Calculated properties

With HSE06, we obtain for Ag migration by the interstitial mechanism in rutile SnO2 [P42/mnm] (path: the lowest for long-range travel along one line, charge +2) (remark: not checked against measurements) a migration barrier of 0.39 eV and a migration volume (positive if pressure raises the barrier) of -0.4 Å³.
With DD-r2SCAN, we obtain for a pair made of the indium vacancy and substitutional titanium on the indium site in c-In2O3 (In sites with 6 O ligands, mean bond length 2.18 Å, and 6 O ligands, mean bond length 2.19 Å, net spin moment 2 μB when the charge is +2 and 1 μB when it is +1) (remark: the same atoms are lower as another defect; the host also self-traps holes; such barriers missed their lab check, and real ones can be far lower) a Marcus capture barrier (hole capture at charge +1) of 0.00 eV.
Calculations on an O atom (bonded to 1 Ga and 3 Zn; 2.92 Å from the defect) at interstitial H (charge -1; as H on metal; nearest metals Zn at 1.6 Å, Ga at 1.8 Å, Zn at 2.9 Å, Ga at 3.0 Å and Ga at 3.3 Å) in amorphous phase of In-Ga-Zn-O with 1:1:2 cation stoichiometry with r2SCAN (remark: such values missed their lab check; a learned potential made the glass; usually not the lowest form at this charge; includes a lasting rearrangement of the glass) yield a quadrupole coupling C_Q of ¹⁷O of -2.23 MHz and a field-gradient asymmetry η of 0.23.
Calculations on an O atom (bonded to O and Si of the surface) of adsorbed atomic O on amorphous SiO2 with 4.1 F per nm² (coverage 0.69 per nm²) with r2SCAN ΔSCF on r2SCAN+rVV10 geometries (remark: its lab check passed, but had no case like this; one small patch, and a learned potential made the glass; the surface is metastable, as it has a lower form; a bond of the surface opens) yield an initial-state part of the O 1s shift (relative to the substrate's own line) of 1.28 eV.
With optB86b-vdW on r2SCAN geometries, we obtain for substitutional gallium on the titanium site in orthorhombic TiSi [Pnma] (chemical-potential range limited by precipitation of the pure elements or by vacancies forming spontaneously, without other compounds as competing phases) (remark: not checked against measurements) a solution energy (Ti-rich, Ga from bulk Ga) of 3.59 eV and a solution energy (Si-rich, Ga from bulk Ga) of 2.04 eV.
Calculations on a Si atom (in F2Si; bonded to 2 F, and to Cl and Si of the surface) of reacted SiF2 (turned into ClF2Si (with Cl from the slab, on Si)) on Si(100)-(2×1) with the dangling bond of every dimer atom saturated by one Cl (coverage = 0.85/nm2) with HSE06 ΔSCF on r2SCAN+rVV10 geometries (remark: not checked against measurements; other products may be lower) yield a core-level Si 2p3/2 binding-energy shift (relative to Si bonded to 2 F in gaseous SiF2) of -2.16 eV.
With PBEsol ΔSCF on r2SCAN geometries, we obtain for a pair made of substitutional strontium on the hafnium site and substitutional silicon on the hafnium site in ZrHfO4 [Pc] (polar orthorhombic phase, Hf and Zr in alternate (001) planes, charge -2, atom: O with 1 Si at 1.66 Å, 1 Zr at 2.16 Å and 1 Sr at 2.46 Å, 1.7 Å from the defect) (remark: such values missed their lab check) a core-level O 1s binding-energy shift (relative to the same site in the perfect crystal) of 0.13 eV and a core-level O 1s binding-energy shift (relative to the mean over O's sites in the perfect crystal) of -0.10 eV.
With r2SCAN, we obtain for a pair made of substitutional niobium on the zirconium site and substitutional gallium on the zirconium site in monoclinic ZrO2 (most favourable atomic arrangement for each defect charge) (remark: the supercell may bias an open shell's anisotropy; not checked against measurements) a lowest principal value of the elastic dipole (positive if it expands the crystal) (charge -1, Fermi level at the valence band top) of -14.5 eV, a middle principal value of the elastic dipole (positive if it expands the crystal) (charge -1, Fermi level at the valence band top) of -2.7 eV and a highest principal value of the elastic dipole (positive if it expands the crystal) (charge -1, Fermi level at the valence band top) of -1.2 eV.
With r2SCAN, we obtain for vacancy-mediated rhodium diffusion in cubic Al2Pt [Fm-3m] (substitutional on the Al site, paired with V_Al) (remark: this method missed its lab check) an activation energy of diffusion at a fixed vacancy concentration of 1.23 eV.
With HSE06, we obtain for a Si vacancy near the interface of Si2N2O on Si(001) (3.5 Å into the Si from interface 1, at a site bonded to 4 Si) (remark: one site in one model; a broken-symmetry spin state) a net spin moment (charge state +1) of 1 μB, a shortest distance across the vacancy, Si-Si (charge state +1) of 4.12 Å and a largest Hirshfeld spin of one atom, on Si (charge state +1) of 0.51 μB.
With HSE06, we obtain for substitutional rhodium on the gallium site in monoclinic ZnGaInO4 [P2/m] (Ga and Zn ordered in rows, charge -1, spin 1/2, about Cs symmetry, nucleus: Ga with 5 O at 1.92 to 1.98 Å, 3.1 Å from the atom with the most spin) (remark: the isotropic part lacks core polarization) an isotropic ⁶⁹Ga hyperfine coupling a of -13.0 MHz and an axial ⁶⁹Ga hyperfine coupling b (A∥ = a + 2b) of 0.41 MHz.
With r2SCAN, we obtain for InGaZnO4 in the R3m structure with 11.1% V occupancy of the In positions (dopant density 1.4×10²¹ cm⁻³) (Ga and Zn on separate crystal planes, periodically arranged neutral dopants, cell fixed to the undoped r2SCAN one, site point group m, spin-orbit interaction omitted) (remark: not checked against measurements; another form is close in energy, and other methods may prefer it; the relaxation didn't fully converge) a calculated mean energy of the majority-spin V d level in the gap (above the valence band edge) of 1.54 eV, a calculated bottom of the majority-spin V d level in the gap (above the valence band edge) of 1.47 eV, a calculated top of the majority-spin V d level in the gap (above the valence band edge) of 1.61 eV, a filling of the majority-spin V d level in the gap of 100 % and a share on V of the majority-spin V d level in the gap of 86 %.
With PBEsol, we obtain for the band of the antisymmetric Si-N stretch of NH bonded to two Si (2 modes per cell) at the reacting site before the step N-H* + MoCl5 → N-MoCl4* + HCl on β-Si3N4(0001) with 6.0 NH2 and 6.0 NH per nm² (1.5 nm² cell) (remark: not checked against measurements; less sure, as it couples to atoms that were held; rough, from few k-points) an infrared intensity (per cell, summed over both in-plane directions) of 940 km/mol.
With r2SCAN+rVV10 + harmonic transition-state theory on rescaled r2SCAN geometries and vibrations, we obtain for diffusion of interstitial nitrogen in cubic CoSi [P2_13] (at 1 bar N2, assuming a dilute solution and no compound formation) (remark: not checked against measurements) a log10 of the permeability in atoms/(m s) (100 °C) of -34.8, a log10 of the permeability in atoms/(m s) (400 °C) of -11.4 and a log10 of the permeability in atoms/(m s) (800 °C) of -0.5.
With G0W0@ωB97X-D3(BJ)//ωB97X-D3(BJ), we obtain for gaseous MoCl2(OH) (name: dichloro(hydroxo)molybdenum) (remark: not checked against measurements) a binding energy of occupied level 7 (counted from the highest, with levels of like energy grouped) of 12.5 eV, a binding energy of occupied level 8 (counted from the highest, with levels of like energy grouped) of 12.5 eV, a binding energy of occupied level 9 (counted from the highest, with levels of like energy grouped) of 12.9 eV, a binding energy of occupied level 10 (counted from the highest, with levels of like energy grouped) of 13.4 eV, a binding energy of occupied level 11 (counted from the highest, with levels of like energy grouped) of 13.6 eV and a binding energy of occupied level 12 (counted from the highest, with levels of like energy grouped) of 13.7 eV.
With r2SCAN ΔSCF on r2SCAN+rVV10 geometries, we obtain for a surface Hf atom (bonded to 4 O and 2 F, and to F of the adsorbate; 1.0 Å below the adsorbate-free surface's top heavy atom) beside intact adsorbed ClF3 on fluorinated (001) surface of monoclinic HfO2 with a bridging F coverage of 7.6 nm⁻² (coverage = 0.95/nm2) (remark: its lab check passed, but had no case like this; one of several forms of this termination; the surface is metastable, as it has a lower form; its calibration, in a metal, may not carry over; at best metastable, as a reacted form is lower; less sure for a transition metal in a compound) a core-level Hf 4f7/2 binding energy (from the vacuum level of the adsorbate-free surface, calibrated to one measured line) of 22.78 eV.